Simulation summary

[r²SCAN] orthorhombic Al4PdRu3 (Pmmm): volume = 13 Å³/atom